Simulation summary

crystal, symmetry, experiment, functional, result
C11H17Cl3O4, P21, -, r2SCAN+rVV10, "conduction-band density-of-states effective mass 10 m0; effective density of states in the conduction band at 300 K 8.5e+20 cm⁻³; gap to the next-higher conduction band 0.00 eV; effective hole mass 13 m0; m*_DOS,h 9.8 m0; hole effective density of states (Nv) at 300 K 7.6e+20 cm⁻³"
Ba4Ag3Al, Pmm2, -, r2SCAN, position of the reflectivity dip 440 nm; reflectivity at the bottom of the spectral dip 38 %
V12GaSn3, Pmmm, -, r2SCAN, principal EFG component Vzz at the Ga site -1.54 ×10²¹ V/m²; (Vxx − Vyy)/Vzz at the Ga site 0.65; size of the Ga NMR quadrupolar coupling CQ 6.38 MHz; highest Ga NQR frequency 3.41 MHz
Sc3As2Te, I4/mmm, -, r2SCAN, worst-axis resistivity scaling figure of merit ρ0 × λ 23.7 ×10⁻¹⁶ Ω m²
MgMnSnCl6, P-31c, -, r2SCAN+U+rVV10, ΔHf -1.62 eV/atom
NaLi4TaO5, C2/m, -, r2SCAN, calculated Eg (direct) 4.37 eV; calculated band-gap energy (incl. SOC) 4.22 eV
C13H16F3NO, P-1, -, HSE06, calculated energy band gap 4.95 eV
cadmium niobate, Ima2, "Cd2Nb2O7 (cubic, Fd-3m): density 6.28 g/cm³ (298 K)", r2SCAN, theoretical density 6.16 g/cm³
LaRhTe, P3m1, -, r2SCAN, ε2^inter(0.5 eV) 4.1; ε2^inter(0.75 eV) 3.2; ε2^inter(1 eV) 5.5; ε2^inter(1.25 eV) 19; ε2^inter(1.5 eV) 24; ε2^inter(2 eV) 14
C6H8BrN, Pnma, -, HSE06, calculated Eg (direct) 3.85 eV; calculated band-gap energy (incl. SOC) 3.74 eV; calculated SOC-corrected minimum direct gap 3.75 eV
ZrFe4Al, F-43m, -, r2SCAN, net magnetic moment μ 1.25 μ_B/atom
K2C6O4Br2·2H2O, P2_1/c, -, r2SCAN+rVV10, ∂Eg/∂p -81.4 meV/GPa; calculated slope of Eg versus the natural logarithm of volume 1.75 eV; calculated change in the smallest direct energy gap per unit volumetric strain 1.73 eV; bulk modulus of elasticity 21.5 GPa
Ba2Au3In4Bi, P-4m2, -, r2SCAN, absorption cross section per unit volume of a small sphere in water from 400 to 700 nm 18 μm²/μm³; absorption cross section per unit volume of a small sphere in water from 700 to 1350 nm 5.3 μm²/μm³
SrAu4Ge2, C2/m, -, r2SCAN, volume per atom 21.5 A^3/atom
C3H2AgN3O2, P2_1/c, -, r2SCAN+rVV10, elastic constant C11 104 GPa; elastic constant C12 29.9 GPa; elastic constant C13 17.1 GPa; elastic constant C22 87.9 GPa; elastic constant C23 10.2 GPa; elastic constant C33 34.2 GPa
La8Ag2Al, C2/m, -, r2SCAN, volume per atom 32.1 A^3/atom